Calculated properties

crystal & space group & system & theory & remark & result \\
\hline
ordered GaSb0.25P0.75 & #215 & - & MACE-MPA-0 (machine-learned potential) & - & volume 22.9 Å³/atom \\
PtBi2 (platinum dibismuthide) & #139 & (100) facet, t_film = 10.2 Å & WC & - & work function 4.37 eV \\
ordered In0.25Sc0.5Al0.25N & #115 & neutral aluminum vacancy (VAl), 32-atom supercell & HSE06 & - & theoretical gap between filled and empty levels 0.000 eV \\
C54 TiSi2 & Fddd & (001) surface, 8.6 Å film & r2SCAN & - & density of states within about 0.2 eV of the Fermi level 0.716 states/eV per atom \\
Ti2TaWN2 & P4mm & (110) surface, 6.5 Å film & PET-MAD-S 1.6 (machine-learned potential) & - & surface energy 1.86 J/m2 \\
SnGeSb2TeSe4 & #8 & - & PBE & - & density 5.479 g/cm³; mean distance to the nearest neighbour 2.709 Å; lattice constant a 13.30 Å; lattice constant b 5.965 Å; lattice constant c 9.385 Å; β of the conventional cell 134.4 ° \\
Li2CaSiO4 (lithium calcium silicate) & #121 & (100) facet, t_film = 12.6 Å & BLYP+D3(BJ) & - & theoretical band gap 3.99 eV \\
CdZn2SSe2(010) & #8 & t_film = 6.1 Å & PET-OMAD-S (machine-learned potential) & - & surface energy 0.41 J/m2 \\
AgCuAl2O4 & P-6m2 & - & SevenNet-l3i5 (machine-learned potential) & without LO-TO splitting & highest zone-center phonon frequency 729 cm-1 \\
Nb2N3(10-10) & #164 & t_film = 5.2 Å & PBEsol & - & mean distance to the nearest neighbour 1.771 Å; distance between the film's outermost nuclei 3.834 Å; shortest distance between two atoms 1.315 Å \\
ordered Sn0.0625Ge0.0625Si0.875 & #38 & - & PBEsol & - & formation energy 0.04 eV/atom \\
HfTe2 (hafnium ditelluride) & #164 & 2D slab, 1L & r2SCAN & - & work function 4.77 eV \\
ZrS2 & - & neutral S vacancy in a sheet, under -0.75% of biaxial strain in its plane, 36-atom cell & HSE06 & - & ionization energy 5.13 eV \\
ordered Sn0.5Ge0.5(001) & #51 & 6.3 Å film with H-terminated surfaces & PBE & - & theoretical band gap 0.59 eV \\
BaNbMnAs2(100) & #119 & t_film = 8.0 Å & PBEsol & - & surface energy 1.23 J/m2 \\
SrMgO4 & #14 & - & MACE-MPA-0 (machine-learned potential) & - & bulk modulus 100 GPa \\